DFT results

Compound; Space group; System; Theory; Result; measured
Al3Ni2; P63/mmc; -; DFT-LDA; calculated band gap 0.0 eV; -
Ca4As2ClI; R-3m; -; r²SCAN+D3(BJ)-ATM; effective mass of electrons 0.45 m_e; -
PdPtGe; P4/nmm; on the lattice of PdNiGe; LDA (VWN); calculated band gap 0.0 eV; -
kesterite-type ZnAg2GeSe4; -; -; N12-SX; calculated band gap 1.2 eV; -
Ti3Ni; Pm-3n; -; GGA-PBEsol; ΔHf -0.2 eV/atom; -
AlKSiO4; I-4; under biaxial strain of +2.4% in the (110) plane; r²SCAN; "minimum optical phonon frequency ω_min at the Γ point (imaginary modes negative) 63.02 1/cm; orientationally averaged electronic relative permittivity εr,∞ 2.239; n∞ (orientational average) 1.496"; unstrained AlKSiO4 (kalsilite, P63): refractive index = 1.542 (at 589 nm)
CuLi4NCl2; Immm; -; MACE-MPA-0+D3(BJ) (machine-learned potential); "modulus of rigidity (Hill average) 23.09 GPa; aggregate Young's modulus Y (VRH) 57.80 GPa; highest phonon frequency at q = 0 for the cell used in the calculation 780.6 1/cm; Poisson's ratio (Hill) 0.252; polycrystalline longitudinal elastic wave velocity vl 5.345 km/s; polycrystalline shear wave velocity 3.080 km/s"; -
CuScSi; P63/mmc; -; HSE; ΔHf -0.7 eV/atom; -